DFT results

CH4 adsorbed on fluorinated wurtzite ZnO(10-10), with 11.9 F per nm², coverage 0.75 per nm², intact / r2SCAN+rVV10 (remark: the surface is metastable, as it has a lower form) / deformation energy of the surface 0.01 eV / deformation energy of the adsorbate 0.00 eV / interaction energy of the deformed adsorbate and surface -0.23 eV / nonlocal dispersion term of the adsorption energy -0.13 eV / zero-point energy change on adsorption 0.03 eV / highest harmonic wavenumber of the adsorbate 3152 cm-1